Calculated properties

surface obtained from clean α-Al2O3(1-102) by exchanging 0.8 O/nm² for 2 Br apiece, 1.22 nm² surface cell / RPBE//r²SCAN+rVV10 / ΔE_vac vs. the unmodified surface (referenced to the potential deep in the slab) 0.88 eV
amorphous indium gallium zinc oxide with an atomic ratio of In:Ga:Zn = 3:2:1, O atom (bonded to 3 In and 1 Ga; 2.83 Å from the defect) at interstitial H (charge -1; as a hydroxyl; nearest metals In at 2.6 Å, Zn at 2.6 Å, In at 2.7 Å, Ga at 2.8 Å and Ga at 3.0 Å) / r2SCAN (remark: not checked against measurements; a learned potential made the glass; it may ionize in a larger cell; metals trap two of the electrons, and in HSE06 such forms are almost never as stable as charge +1; without the cell's charged background, about 0.2 eV higher per unit of positive charge; with the core hole its sign may differ) / O 1s binding energy shift in the initial-state approximation, relative to the O mean in the pristine film -0.04 eV / initial-state chemical shift of the O 1s XPS binding energy from the same atom's defect-free value -0.06 eV
gas-phase ion-pair formation e⁻ + Cr(C2Me2)(CO)4 → Cr(C2Me2)(CO)3⁻ + CO⁺ + e⁻, C2Me2: 2-butyne / ωB97M-V//ωB97X-D3(BJ) (remark: not checked against measurements) / thermochemical threshold at 0 K 14.12 eV
amorphous In-Ga oxide (In:Ga = 3:1), O atom (bonded to 3 In; 3.63 Å from the defect) at an O vacancy holding one H (charge +1; as H on metal; the missing O was bonded to 3 In and 1 Ga; nearest metals In at 2.1 Å, Ga at 2.2 Å, In at 2.2 Å, In at 2.5 Å and In at 3.4 Å) / LAK on r²SCAN geometries (remark: such values missed their lab check; a learned potential made the glass) / NQCC C_Q for ¹⁷O 4.07 MHz